Calculations on a neutral N-on-Al antisite in ScAlN2 in R-3m (28-atom cell, from the pure elements) with PBEsol yield a defect formation energy of 8.26 eV.
With PBE+D3(BJ), we obtain for IrAsI in P3m1 a lattice constant a of 3.800 Å, a density of 9.778 g/cm³, a mean distance to the nearest neighbour of 2.558 Å and a mean spacing of the layers of 5.350 Å.
With PBE, we obtain for a (0 0 1)-oriented B1 scandium phosphide surface (8.0 Å slab) a surface energy of 0.76 J/m².
With PBEsol, we obtain for a (0 0 1)-oriented HfSe4Sn surface in No. 88 (13.7 Å slab) a density of states within about 0.2 eV of the Fermi level of 0.234 states/eV per atom.
With PBE+D3, we obtain for a (11-20)-oriented S3SeZn4 surface in No. 156 (7.6 Å slab) (remark: doubtful: it includes the strain energy of another functional's geometry) a surface energy of 0.60 J/m².
Calculations on a (0 1 0)-oriented α-tin(II) sulfide surface in No. 62 (10.1 Å slab) with revTPSS yield an electron affinity of 4.19 eV. In experiments on SnS (Pnma), the electron affinity is 3.65 eV (single crystal, 300 K, XPS and IPES).
Calculations on AgCd3Zn4 in No. 229 with vdW-DF2 (remark: doubtful: it includes the strain energy of another functional's geometry) yield an energy of mixing from AgZn and CdZn in the Pm-3m structure of 12.32 meV/atom.
Calculations on a (11-20)-oriented AuCu2 surface in No. 164 (7.0 Å slab) with PET-OMat-S (machine-learned potential) yield a surface energy of 1.19 J/m².
With PBEsol, we obtain for a (11-20)-oriented C2SiW surface in No. 186 (4.6 Å slab) a surface energy of 2.05 J/m².
Calculations on the (100) surface of MgCoO2 in Pmn21 (9.8 Å film) with PBE (remark: not the ground state) yield a largest spin moment on one atom of 2.362 μB.
With PBE, we obtain for a B_Si center in orthorhombic zinc silicon nitride in No. 33 (sublattice concentration 1/8) a substitution energy of 3.14 eV.
With r2SCAN, we obtain for BaPd2As2 in P4/mmm a volume of 22.3 Å³ per atom.
With PBE, we obtain for a (0 0 1)-oriented FeSi-type ruthenium monosilicide surface in No. 198 (11.7 Å slab) a work function of 4.52 eV.
With LDA, we obtain for Te substituting for Br in CdI2-type MgBr2 in P-3m1 (under -0.5% of biaxial strain in the (0001) plane, 1 in 18) a calculated widest gap near the Fermi level of 2.925 eV and a calculated gap between filled and empty levels of 0.000 eV. In experiments on undoped MgBr2 (P-3m1), the band gap is 8.2 eV.
With PBE, we obtain for CoGeNiSi in No. 4 a volume of 12.0 Å³ per atom.
Calculations on a (0 1 0)-oriented GeNi2Si surface in No. 31 (16.2 Å slab) with LDA (remark: doubtful: it includes the strain energy of another functional's geometry) yield a surface energy of 2.12 J/m².